Formula, Case, Theory, Remark, Molecular adsorption energy (negative if bound) [eV]
a-Si₃N₄ surface bearing 4.3 NH₂ groups and 4.3 NH groups per nm², "MoO2Cl2 adsorbed on a full inhibitor layer of hexafluoroacetylacetone (enol) (bound by Hhfac + NH2* → C5HO2F6* + NH3; 1.7 per nm²), 1.16 nm² cell", HSE06-D3(BJ)//r2SCAN+rVV10, not checked against measurements; one patch of a glass that a learned potential made; the slab has a lower form, -0.45
TiN(111) + 1 ML O (next-layer N sites) + 1/3 ML H (on O), "tetrakis(dimethylamido)zirconium adsorbed, 0.93 nm² cell", RPBE//r2SCAN+rVV10, "not checked against measurements; a lower, reacted state exists", 0.26
bare copper(111), "tetrakis(ethylmethylamido)hafnium adsorbed on a full inhibitor layer of pyridine (bound by pyridine → C5H4N* + ½ H2; 4.7 per nm²), less one molecule per cell,, 1.48 nm² cell", r2SCAN+rVV10, not checked against measurements, -1.14
bare tungsten(110), "MoOCl4 adsorbed on a full inhibitor layer of butylphosphonic acid (bound by BuPO3H2 → PC4H10O3* + ½ H2; 5.4 per nm²), less one molecule per cell,, 1.48 nm² cell", optB88-vdW//r2SCAN+rVV10, "not checked against measurements; the adsorbed precursor is ionized, so this holds only at about one per cell; the reference layer relaxed to a lower form", -2.74
amorphous SiO2 with 4.1 OH per nm², "(tert-butylimido)tris(dimethylamido)tantalum adsorbed, 1.45 nm² cell", ωB97M-V//r2SCAN+rVV10, not checked against measurements; one patch of a glass that a learned potential made; the slab has a lower form, -1.38
amorphous HfO₂ with 6.7 OH/nm², "tetrakis(dimethylamido)hafnium adsorbed on a full inhibitor layer of butylamine (bound by BuNH2 + OH* → C4H10N* + H2O; 4.2 per nm²), 1.19 nm² cell", ωB97M-V//r2SCAN+rVV10, not checked against measurements; one patch of a glass that a learned potential made, -0.85
bare Ru(0001), "RuO4 adsorbed on a full inhibitor layer of acetylacetone (enol) (bound by Hacac → C5H7O2* + ½ H2; 2.5 per nm²), 1.57 nm² cell", rev-vdW-DF2//r2SCAN+rVV10, not checked against measurements; its electronic state is in doubt, -1.41
amorphous Al₂O₃ with 7.2 OH/nm², "H2 adsorbed on a full inhibitor layer of hexamethyldisilazane (bound by SiMe3(NHSiMe3) + H* → SiC3H9* + SiC3H11N; 2.7 per nm²), 1.11 nm² cell", rev-vdW-DF2//r2SCAN+rVV10, r2SCAN+rVV10 missed its lab check on layers' densities and losses; one patch of a glass that a learned potential made; the slab has a lower form, -0.05